{"formula": "LiSiNO", "sg": "Pca21", "case": "-2.4% uniaxial deformation along [010]", "xc": "vdW-DF-C09", "electron effective mass m* [m_0]": 0.48}
{"formula": "CaV2O6", "sg": "C2/m", "case": "at 6 GPa", "xc": "LDA", "remark": "doubtful", "electron effective mass m* [m_0]": 1.46}
{"formula": "barium titanium oxide BaTiO3", "sg": "Amm2", "case": "(010) in-plane biaxial strain of -1.5%", "xc": "LDA", "electron effective mass m* [m_0]": 0.63, "lab value": "unstrained BaTiO3 (P4mm): electron mass 6.5 m_e"}
{"formula": "Ge5SiN8", "sg": "I-4", "case": "-1% biaxial strain in the (001) plane", "xc": "PBEsol", "electron effective mass m* [m_0]": 0.26}